Simulation summary

Compound & Space group & Functional & Calculated band gap [eV] \\
\hline
mercury gallium telluride (HgGa2Te4) & Pc, No. 7 & HSE06 hybrid DFT & 1.6 \\